{"formula": "gas-phase ligand-exchange reaction MoH3Cl2 + BH3 → MoH4Cl + BH2Cl", "xc": "ωB97X-D3(BJ)", "distance between the Mo and Cl atoms of the reacting bond in the first reactant [angstrom]": 2.22, "Mayer bond order of the reacting Mo-Cl bond in the first reactant": 1.10, "Hirshfeld charge of Mo in the first reactant [e]": 0.53, "reacting B-H bond distance in reactant 2 [angstrom]": 1.20, "Mayer bond order of the second reactant's reacting boron–hydrogen bond": 0.98, "Hirshfeld partial charge on the B atom of the second reactant [e]": 0.18}
{"formula": "first-order saddle point on the gas-phase protolysis pathway from MoO(OH)3Cl + H2O to MoO(OH)4 + HCl", "case": "via the spin-singlet route", "xc": "ωB97X-D3(BJ)", "Mo···Cl separation in the bond undergoing cleavage [angstrom]": 3.17, "Mo-Cl Mayer bond order (breaking bond)": 0.24, "H···O separation in the bond undergoing cleavage [angstrom]": 1.44, "H-O Mayer bond order (breaking bond)": 0.22, "length of the forming Mo–O bond [angstrom]": 2.05, "forming-bond Mo-O Mayer BO": 0.70}
{"formula": "pre-reactive complex for gas-phase ligand exchange between MoH2Cl2 and SiH4 to form MoH3Cl and SiH3Cl", "case": "total spin 1", "xc": "ωB97X-D3(BJ)", "r_Mo–Cl (bond cleaved in the reaction) [angstrom]": 2.27, "Mayer bond index of the Mo-Cl bond that the reaction cleaves": 1.06, "r_Si–H (bond cleaved in the reaction) [angstrom]": 1.55, "Mayer bond index of the Si-H bond that the reaction cleaves": 0.60, "distance between the Mo and H atoms that become bonded in the reaction [angstrom]": 1.85, "Mayer bond order (MBO) of the Mo–H bond created during the reaction": 0.32}